Calculated properties

crystal & space group & method & mean imaginary part of the interband dielectric function from 800 to 2500 nm \\
\hline
tetragonal AuRu4Zr5 & P4/mmm & r2SCAN meta-GGA & 40 \\